Compound  Space group  System  Method  Remark  Result  expt.
AuBiMg2Pd4(11-20) surface  R-3m  6.8-Å-thick slab  DFT-r2SCAN  -  surface energy γ 0.96 J/m2  -
Ba5Nb4O15  P-3m1  Na substituting for Ba (site 3 of 3), 1 in 5  DFT-HSE06  -  theoretical largest eigenvalue gap in the neighborhood of the Fermi level 3.428 eV; theoretical gap between the highest occupied and lowest unoccupied levels 0.000 eV; M_tot per cell 1 Bohr magnetons; highest spin moment of any atom 0.309 Bohr magnetons  undoped Ba5Nb4O15 (P-3m1): band gap 3.8 eV
Li2Na2O4Zr  C2/m  Li_i×, 27-atom supercell  vdW-DF-cx  doubtful  M_tot per cell 0.003 Bohr magnetons; highest spin moment of any atom 0.000 Bohr magnetons  -
TaSn2S4Se2  C2/m  sheet, 1 layer  DFT (LDA)  -  WF 5.62 eV  -
SrScAgSeTe2  Cmcm  -  AM05  -  theoretical largest eigenvalue gap in the neighborhood of the Fermi level 0.515 eV; theoretical gap between the highest occupied and lowest unoccupied levels 0.515 eV  -
Al2Ni3Zn  P4/mmm  Cu_Al, sublattice concentration 1/8  DFT-PBEsol  -  DOS near EF (about ±0.4 eV) 0.520 states/eV per atom  -
CuGe(11-20) surface  P6_3/mmc  11.3-Å-thick slab  DFT-PBEsol  -  DOS near EF (about ±0.2 eV) 0.395 states/eV per atom  -
ZrTi3Se8  -  sheet  vdW-DF3-opt2  -  CBM depth below vacuum 5.50 eV  -
rutile tin(IV) oxide  -  Na_Sn, 12.5% Na doping  DFT-HSE06  -  theoretical gap between the highest occupied and lowest unoccupied levels 0.280 eV; M_tot per cell 3 Bohr magnetons; highest spin moment of any atom 0.507 Bohr magnetons  -
NiRh2Zn3(10-10) surface  P-3m1  7.2-Å-thick slab  DFT-r2SCAN  -  average distance from each atom to its closest neighbor 2.478 angstrom; extent of the slab's atomic coordinates along the surface normal 5.968 angstrom; separation of the closest pair of atoms 2.367 angstrom  -
CdZn3S3Se  Cm  (010) surface, 3.9 Å film  DFT (LDA)  -  ionization energy 6.44 eV  -
AlAs4Ga7P4  R3m  Vac_As× (site 1 of 4), 48-atom supercell  r2SCAN+D3(BJ)  doubtful  theoretical largest eigenvalue gap in the neighborhood of the Fermi level 0.365 eV  -
AgCu2PS4  Pmn2_1  Br_S (site 1 of 3), sublattice concentration 1/16  DFT-r2SCAN  -  substitution energy E_sub 0.87 eV  -
CuFePd3(100) surface  Cmcm  5.8-Å-thick slab  DFT-PBEsol  -  net magnetization 0.87 μB/atom  -
SSe7Ta2W2  Pm  -  r2SCAN+rVV10  -  DOS near EF (about ±0.4 eV) 0.441 states/eV per atom  -
SSiY2(101) surface  I4_1/amd  10.1-Å-thick slab  optB88-vdW  -  DOS near EF (about ±0.2 eV) 0.300 states/eV per atom  -